Calculated properties

WMo6 (space group I4/mmm); DFT-HSE06; calculated bandgap 0.00 eV
Hf3RhCoCuAl3 (space group P-6); DFT-PBEsol; average volume per atom 15.8 Å^3/atom
Mg5PtZn4 (space group P4/mmm); DFT-HSE06; density of states N(E) averaged over approximately EF ± 0.4 eV 0.250 states/eV per atom
Zr3TiVGe3 (space group P-31m), As-for-Ge substitution (As_{Ge}), 1 out of 12; r²SCAN+SOC; density of states N(E) averaged over approximately EF ± 0.4 eV 0.551 states/eV per atom
HfZr5N6 (space group P-6m2), Pb-for-Zr substitution (Pb_{Zr}) (site 1 of 3), 1 out of 20; r²SCAN+SOC; density of states N(E) averaged over approximately EF ± 0.4 eV 0.260 states/eV per atom
(11-20) NiCuAl3 surface (space group R3m), 5.5 Å thick film; DFT-PBEsol (remark: doubtful); density of states N(E) averaged over approximately EF ± 0.2 eV 0.449 states/eV per atom
LuPo (space group Fm-3m), La-for-Lu substitution (La_{Lu}), 1 out of 16; r²SCAN+D3(BJ); density of states N(E) averaged over approximately EF ± 0.4 eV 0.652 states/eV per atom
Y8Si3Te3Se (space group R-3m); r²SCAN+D3(BJ); density of states N(E) averaged over approximately EF ± 0.4 eV 0.354 states/eV per atom